Simulation summary

the reaction AlH2(acac)* → AlH2* + acac* on Ru(0001), acac: acetylacetonate by harmonic transition-state theory on r²SCAN+rVV10//rev-vdW-DF2 (remark: the same calculation in rev-vdW-DF2 missed its lab check on barriers) -> log10 of the forward rate constant in s⁻¹ at 200 °C -5.8, log10 of the forward rate constant in s⁻¹ at 300 °C -2.6, log10 of the forward rate constant in s⁻¹ at 400 °C -0.4, log10(k_rev/s⁻¹) at 300 °C, per site at unit coverages 7.8, base-10 logarithm of the reactive sticking coefficient at 300 °C 0.0